First-principles data

Task: estimate the MACE-MPA-0 (machine-learned potential) result for Hf2TaVCr8 in P-4m2.
Answer: elastic constant C44 71.85 GPa, Poisson's ratio (Hill average) 0.346, longitudinal speed of sound in a polycrystal 5.152 km/s, transverse speed of sound in a polycrystal 2.502 km/s and elastic Debye temperature 345.6 K

Q: What does SevenNet-0 (machine-learned potential) give for rhombohedral KLiNb2S6 in R3?
A: The volume is 25.9 Å³/atom.

Q: What does PET-OMat-S (machine-learned potential) give for tetragonal V2FeGaN in P4/mmm?
A: The lowest optical phonon at the zone centre (negative if imaginary) is 89.21 cm⁻¹.

Q: What does PBEsol give for CsNaLiNiO2 in I-4m2?
A: The volume is 15.9 Å³/atom.

Q: What does PBEsol+SOC give for orthorhombic OsSnPb in Ima2 (remark: doubtful: it includes the strain energy of another functional's geometry)?
A: The energy of formation is 0.35 eV/atom.

Task: estimate the MACE-MPA-0 (machine-learned potential) result for NbWRuCo5 in Pmm2.
Answer: shear modulus (Hill average) 128.0 GPa, Young's modulus (Hill average) 328.5 GPa, Poisson's ratio (Hill average) 0.283, longitudinal speed of sound in a polycrystal 6.141 km/s, transverse speed of sound in a polycrystal 3.378 km/s and elastic Debye temperature 483.8 K

Task: estimate the PBEsol result for trigonal Rh4NiCu5 in P3m1 (under biaxial strain of -0.5% in the (0001) plane).
Answer: theoretical band gap 0.00 eV

Q: What does r2SCAN give for NiCo in Pm-3m?
A: The volume is 11.0 Å³/atom.

Task: estimate the LDA result for orthorhombic Ni3Pd3Ga2 in Pmmm.
Answer: net moment 0.10 μB/atom

Task: estimate the rev-vdW-DF2 result for rhombohedral Y2S2Se in R-3m (keeping the Bi2S2Se lattice).
Answer: mean distance to the nearest neighbour 2.714 Å and mean distance from the Y site to its 6 nearest neighbours 2.830 Å

Task: estimate the r2SCAN result for tetragonal AlW8 in I4/mmm.
Answer: volume 15.8 Å³/atom

Task: estimate the HSE06 result for chalcostibite CuSbS2 (under 3 GPa pressure).
Answer: mean electron mass 0.61 m_e

Task: estimate the HSE06+BSE result for monoclinic Al2Ti2O7 in C2/c (under 3 GPa pressure).
Answer: binding energy of the lowest direct exciton 1.556 eV, energy of the lowest bright exciton 3.942 eV and refractive index at 589 nm with excitons 2.045

Q: What does HSE06 give for rhombohedral Mo7Co6 in R-3m (+3% uniaxial strain parallel to [1-100])?
A: The density of states within about 0.4 eV of the Fermi level is 0.569 states/eV per atom, the energy relative to the unstrained cell is 9.295 meV/atom and the uniaxial stress, positive in tension is 8.245 GPa.

Task: estimate the PBEsol result for tetragonal ScPt6Ag in P4/mmm (under biaxial strain of -0.8% in the (001) plane).
Answer: density of states within about 0.2 eV of the Fermi level 0.908 states/eV per atom, energy relative to the unstrained cell 1.819 meV/atom and mean in-plane stress, positive in tension -2.437 GPa

Task: estimate the PBEsol result for a freestanding sheet of NbWTe4.
Answer: work function 5.00 eV